Computed values

compound, symmetry, method, result
Ga1 O6 Sc3, "Ia-3, No. 206", DFT-PBEsol, theoretical density 4.41 g/cm^3
Ag5 Ba2 La1 S6, "C2/m, No. 12", r2SCAN+rVV10, theoretical density 5.78 g/cm^3; energy above the convex hull of competing phases -18 meV atom⁻¹; E_coh per atom 4.34 eV per atom